the reaction CHC* → C2* + H* on Mo/Si-terminated tetragonal MoSi2(110) by rev-vdW-DF2 (remark: this method missed its lab check) => activation barrier from the adsorbed reactant 1.03 eV
gas-phase protolysis MoH2(EtCp)2 + HI → MoH(EtCp)2I + H2 by r²SCAN-D4//ωB97X-D3(BJ) (remark: the same calculation in ωB97M-V missed its lab check on activation energies) => activation enthalpy at 298 K (from separated reactants, singlet path) 63.8 kJ/mol
Cl_i in an a-HfO2 stack with TiN(001) electrodes on both sides, 2.3 Å from the outermost electrode layer at interface 1, areal density 8.6×10¹³ cm⁻² by DFT-PBEsol (remark: one site in one model; the defect moves or rebonds away from this site; includes a wider rearrangement of the stack; not checked against measurements) => formation energy at the electrode's Fermi level (against Cl2 molecules) -0.77 eV
V_O near the orthorhombic HfO2(100)/amorphous SiO2 interface, 5.8 Å into the orthorhombic HfO2 from interface 1, total charge 0, reaction: among the atoms of the O vacancy + H2, a step that breaks Hf-H and forms Hf-H and Hf-H by r²SCAN+rVV10 (remark: one path at one site in one model; not checked against measurements) => energy of the final state relative to the neutral site alone and H2 in the gas -1.44 eV